First-principles data

| Compound | System | Functional | Remark | Result |
|---|---|---|---|---|
| amorphous InGaZnO4 | O atom (bonded to 1 Ga and 2 Zn; 2.91 Å from the defect) at interstitial H (charge +1; as a hydroxyl; nearest metals Ga at 2.5 Å, Ga at 2.6 Å, In at 2.6 Å, Ga at 2.9 Å and Zn at 3.1 Å) | HSE06 on r²SCAN geometries | such values missed their lab check; a learned potential made the glass | C_Q(¹⁷O) 5.16 MHz |
| amorphous phase of In-Ga-Zn-O with 1:1:2 cation stoichiometry | O atom (bonded to 4 In; 3.84 Å from the defect) at interstitial H (charge +1; as a hydroxyl; nearest metals Ga at 2.4 Å, Zn at 2.6 Å, Zn at 2.8 Å, Ga at 2.8 Å and In at 3.0 Å) | DFT (r2SCAN) | such values missed their lab check; a learned potential made the glass | C_Q(¹⁷O) 4.37 MHz; quadrupole asymmetry parameter η 0.39 |